Simulation summary

NpO5Se (No. 11) by r2SCAN+rVV10 => oxygen 2p occupation number per atom 4.5, DOS-weighted average of E − E_VBM over occupied O 2p states -3.16 eV
Cu3Fe4CmO12 (No. 204) by r2SCAN+U => occupation number n_5f per Cm atom 7.1, centroid of the occupied Cm 5f PDOS (VBM set to zero) -1.12 eV, oxygen 2p occupation number per atom 5.0, DOS-weighted average of E − E_VBM over occupied O 2p states -3.05 eV